| formula | symmetry | case | functional | remark | principal ¹⁷⁷Hf hyperfine value (smallest in size) [MHz] | principal ¹⁷⁷Hf hyperfine value (middle in size) [MHz] | principal ¹⁷⁷Hf hyperfine value (largest in size) [MHz] |
|---|---|---|---|---|---|---|---|
| zircon-type hafnium orthosilicate | - | La replacing Hf adjacent to the H interstitial (La_Hf–H_i), charge +2, spin 1, about C1 symmetry, nucleus: Hf with 8 O at 2.03 to 2.30 Å, 2.09 Å from the atom with the most spin | HSE06 | the defect's images may have set the spin's place; the isotropic part lacks core polarization | -8.43 | -8.92 | -9.60 |
| ordered Hf0.5Zr0.5O2 | Pc | La replacing Zr adjacent to the H interstitial (La_Zr–H_i), polar orthorhombic phase, Hf and Zr in alternate (001) planes, charge -1, spin 1/2, about C1 symmetry, nucleus: Hf with 7 O at 2.06 to 2.23 Å, 3.37 Å from the atom with the most spin | HSE06 | hardly checked against measurements for such a metal; this charge is never the stable one; the isotropic part lacks core polarization | 21.0 | 23.3 | 23.8 |
| baddeleyite-type hafnia | - | Y replacing Hf adjacent to the H interstitial (Y_Hf–H_i), charge -1, spin 1/2, about C1 symmetry, nucleus: Hf with 7 O at 2.07 to 2.25 Å, 3.19 Å from the atom with the most spin | HSE06 | hardly checked against measurements for such a metal; this charge is never the stable one; the orbital term is left out, and may be large; the isotropic part lacks core polarization | -6.82 | -23.2 | -25.9 |
| C | Fd-3m | Hf on C's site, charge +1, spin 1/2, about Cs symmetry, nucleus: Hf with 12 C at 1.89 to 2.66 Å, part of the defect, 1.89 Å from the atom with the most spin | HSE06 | hardly checked against measurements for such a metal; the orbital term is left out, and may be large; the isotropic part lacks core polarization | 18.1 | -69.6 | -88.0 |
| monoclinic gallium(III) oxide | - | Hf replacing Ga adjacent to Li replacing Ga (Hf_Ga–Li_Ga), charge 0, spin 1/2, on the Ga site with 6 O at a mean 2.00 Å and the Ga site with 6 O at a mean 2.00 Å, about C1 symmetry, nucleus: Hf with 6 O at 1.93 to 2.23 Å, part of the defect, 4.73 Å from the atom with the most spin | HSE06 | the isotropic part lacks core polarization | -0.07 | -0.14 | -0.16 |